First-principles data

| Crystal | Space group | Method | Remark | Result |
|---|---|---|---|---|
| HgMg4S5 | I-4m2, #119 | rev-vdW-DF2 | - | calculated electronic band gap 1.73 eV |
| ScHfAuZn | P4mm | HSE06 | doubtful: it includes the strain energy of another functional's geometry | enthalpy of formation -0.44 eV/atom |
| Ni5Sn | Cmmm | PBEsol | - | calculated electronic band gap 0.00 eV |
| SrMnCoAs2 | F222, #22 | SevenNet-0 (machine-learned potential) | - | K0 61 GPa |